First-principles data

Within r2SCAN+rVV10, Cs₄Pb₈Sn (I4mm) is found to have a density of 6.55 g cm⁻³, a formation energy with respect to competing phases of 15 meV/atom and an atomisation energy per atom of 2.71 eV/atom.
Hf₂Ni₉Ge (R3m) was studied in r²SCAN, where its density equals 10.77 g cm⁻³, its formation energy with respect to competing phases equals 42 meV/atom, its atomisation energy per atom equals 5.25 eV/atom and its density of states at the Fermi level equals 0.50 per eV per atom.
Within r²SCAN, Sc₆Si (P3̄m1) is found to have a density of 3.02 g cm⁻³, a formation energy with respect to competing phases of 217 meV/atom, an atomisation energy per atom of 4.21 eV/atom and a density of states at the Fermi level of 0.67 per eV per atom.
Sr₂Y₂CP₂ (P6₃/mmc) was studied in r²SCAN, where its density equals 3.71 g cm⁻³, its formation energy with respect to competing phases equals 205 meV/atom and its atomisation energy per atom equals 4.67 eV/atom.
HfZrSn₂O₆ (Pc) was studied in r2SCAN+rVV10, where its density equals 6.69 g cm⁻³, its formation energy with respect to competing phases equals 55 meV/atom and its atomisation energy per atom equals 6.50 eV/atom.
Within r²SCAN, Zr₃S (Cm) is found to have a density of 6.31 g cm⁻³, a formation energy with respect to competing phases of 127 meV/atom, an atomisation energy per atom of 5.82 eV/atom and a density of states at the Fermi level of 0.81 per eV per atom.
Within r²SCAN, Pd₅Se (C2/m) is found to have a density of 11.00 g cm⁻³, a formation energy with respect to competing phases of 48 meV/atom, an atomisation energy per atom of 3.93 eV/atom and a density of states at the Fermi level of 0.80 per eV per atom.
Nb₃Cr₂In (P1̄) was studied in r²SCAN, where its density equals 8.10 g cm⁻³, its formation energy with respect to competing phases equals 76 meV/atom, its atomisation energy per atom equals 4.76 eV/atom and its density of states at the Fermi level equals 0.53 per eV per atom.
Within r²SCAN, Li₂Cu₂O₃ (P1̄) is found to have a density of 4.57 g cm⁻³, a formation energy with respect to competing phases of 19 meV/atom and an atomisation energy per atom of 4.09 eV/atom.
Within r2SCAN+U+rVV10, FeNb₂O₇ (C2/c) is found to have a density of 5.22 g cm⁻³ and a formation energy with respect to competing phases of 92 meV/atom.
Within r²SCAN, TiTa₇Fe₄Ir₆Sn₈ (Pmm2) is found to have a density of 12.74 g cm⁻³, a formation energy with respect to competing phases of 43 meV/atom, an atomisation energy per atom of 6.11 eV/atom and a density of states at the Fermi level of 0.19 per eV per atom.
Within r2SCAN+rVV10, Al₂HfSe₅ (P2₁/m) is found to have a density of 4.98 g cm⁻³, a formation energy with respect to competing phases of 21 meV/atom and an atomisation energy per atom of 4.64 eV/atom.
YGeO₃ (C2/m) was studied in r²SCAN, where its density equals 4.78 g cm⁻³, its formation energy with respect to competing phases equals 45 meV/atom and its atomisation energy per atom equals 6.10 eV/atom.
Within r2SCAN+rVV10, LiAlHO (P3) is found to have a density of 2.32 g cm⁻³, a formation energy with respect to competing phases of 95 meV/atom, an atomisation energy per atom of 4.20 eV/atom and a density of states at the Fermi level of 0.06 per eV per atom.
CuAl₂O₄ (I4̄2d) was studied in r2SCAN+U, where its density equals 4.06 g cm⁻³ and its formation energy with respect to competing phases equals 125 meV/atom. When CuAl2O4 (spinel, Fd-3m) is measured, the density is 4.55 g/cm³ (X-ray density).
Mg₂Sc₃ZrON₅ (Pm) was studied in r²SCAN, where its density equals 4.46 g cm⁻³, its formation energy with respect to competing phases equals 52 meV/atom and its atomisation energy per atom equals 6.07 eV/atom.
Within r2SCAN+rVV10, ScMgAsTe (Pnma) is found to have a density of 4.87 g cm⁻³ and an atomisation energy per atom of 4.12 eV/atom.
MnCoAl₂ (Fm3̄m) (ISPIN = 1) was studied in r²SCAN, where its density equals 5.96 g cm⁻³, its atomisation energy per atom equals 3.94 eV/atom and its density of states at the Fermi level equals 1.647 per eV per atom.
Within r²SCAN, GaAlBN3 (Cc) is found to have a density of 4.61 g cm⁻³, a formation energy with respect to competing phases of 177 meV/atom and an atomisation energy per atom of 5.54 eV/atom.
YPd₃Se₄ (Pm3̄n) was studied in r2SCAN+rVV10, where its density equals 7.13 g cm⁻³, its atomisation energy per atom equals 4.45 eV/atom and its density of states at the Fermi level equals 0.386 per eV per atom.
TiIrO₄ (P2/c) was studied in r²SCAN, where its density equals 8.03 g cm⁻³, its formation energy with respect to competing phases equals 118 meV/atom, its atomisation energy per atom equals 5.88 eV/atom and its density of states at the Fermi level equals 0.17 per eV per atom.
Within r²SCAN, Ta₃Mo₃C (P4mm) (ISPIN = 1) is found to have a density of 13.09 g cm⁻³, an atomisation energy per atom of 7.16 eV/atom and a density of states at the Fermi level of 0.49 per eV per atom.
MgW₂MoN₆ (Cmcm) was studied in r²SCAN, where its density equals 8.04 g cm⁻³, its formation energy with respect to competing phases equals 439 meV/atom, its atomisation energy per atom equals 5.47 eV/atom and its density of states at the Fermi level equals 0.59 per eV per atom.
Within r²SCAN, HfNbNi₂ (P4/nmm) is found to have a density of 10.68 g cm⁻³, a formation energy with respect to competing phases of 182 meV/atom, an atomisation energy per atom of 5.72 eV/atom and a density of states at the Fermi level of 0.65 per eV per atom.